We ran DFT-HSE06 on Pt on Al's site in wurtzite AlN [P63mc] (charge 0, spin 3/2, about C3v symmetry, nucleus: N with 3 Al at 1.87 to 1.88 Å and 1 Pt at 2.09 Å, 2.09 Å from the atom with the most spin, mean of 3 alike) and found that its principal ¹⁴N hyperfine value (smallest in size) is 4.03 MHz, its principal ¹⁴N hyperfine value (middle in size) is 4.68 MHz, its principal ¹⁴N hyperfine value (largest in size) is 13.8 MHz and its core-polarization part of the isotropic ¹⁴N hyperfine coupling is -4.72 MHz.
When the In-Cd pair (In_{Ga}–Cd_{Ga}) in wurtzite GaN (charge +1, spin 1, about C1 symmetry, nucleus: N with 3 Ga at 1.94 to 1.96 Å and 1 Cd at 2.19 Å, with the most spin) is calculated with DFT-HSE06, the principal ¹⁴N hyperfine value (smallest in size) is -1.29 MHz, the principal ¹⁴N hyperfine value (middle in size) is -3.22 MHz, the principal ¹⁴N hyperfine value (largest in size) is 28.1 MHz and the core-polarization part of the isotropic ¹⁴N hyperfine coupling is -11.4 MHz.
We ran DFT-HSE06 on Si on B's site next to a vacancy of N in BN [F-43m] (charge -1, spin 1/2, about C1 symmetry, nucleus: N with 3 B at 1.54 to 1.56 Å and 1 Si at 1.89 Å, 4.03 Å from the atom with the most spin) and found that its principal ¹⁴N hyperfine value (smallest in size) is 13.3 MHz, its principal ¹⁴N hyperfine value (middle in size) is 13.3 MHz, its principal ¹⁴N hyperfine value (largest in size) is 20.0 MHz and its core-polarization part of the isotropic ¹⁴N hyperfine coupling is -1.89 MHz.